Simulation summary

monoclinic hafnium oxide, In–La complex (InHf–LaHf), charge -1, spin 1/2, about C1 symmetry, nucleus: Hf with 7 O at 2.03 to 2.31 Å, 2.16 Å from the atom with the most spin | r2SCAN on HSE06 geometries (remark: this charge is never the stable one) | integrated spin magnetization in the atom's Voronoi volume 0.001 electrons
(3OH + H$_2$O)/GaN(0001) with one adsorbate on each top-layer Ga, C atom (in C2H6Al; bonded to 3 H and Al; one of 2 alike) of the adsorbed product of the step O-H* + AlMe3 → O-AlMe2* + CH4, surface coverage 0.95 nm⁻² | r2SCAN ΔSCF on r2SCAN+rVV10 geometries (remark: its lab check passed, but had no case like this; the slab has an unscreened polarization field; the surface is metastable, as it has a lower form; the slab's own field lowers the top's lines by roughly 0.2 eV against the substrate's; the product may have lower forms) | BE(C 1s) relative to E$_{vac}$ of the surface prior to adsorption (single-line experimental calibration) 287.89 eV
monoclinic gallium oxide, S–vacancy complex (SO–VGa), CN(Ga site) = 4 O at 1.84 Å on average, CN(O site) = 3 Ga at 1.91 Å on average, total moment 1 μ_B in the -2 charge state and 0 μ_B in the -3 charge state | HISS (remark: one charge is never the lowest (negative U); this method missed its lab check) | (−2/−3) level relative to the valence band maximum 3.63 eV | (−2/−3) level's depth below the conduction band minimum 1.76 eV
w-Al$_{0.67}$Sc$_{0.33}$N(0001) capacitor (Mo(110) electrodes, shorted, V = 0), 8 cation planes thick, ordered alloy with zigzag chains of the rarer cation, bcc Mo strained to fit the film, abrupt single-domain model, with Sc in place of all the outermost cations at its top interface, polarized away from the top interface, at the interface that the polarization points toward | r2SCAN+rVV10 (remark: not checked against measurements) | Al(film)–Mo(electrode) contacts per unit interface area 19.3 per nm² | smallest interatomic separation between film-side Al and electrode-side Mo 2.75 Å | average Al(film)–Mo(electrode) contact distance 3.01 Å | Sc(film)–Mo(electrode) contacts per unit interface area 15.7 per nm² | smallest interatomic separation between film-side Sc and electrode-side Mo 2.77 Å | average Sc(film)–Mo(electrode) contact distance 3.42 Å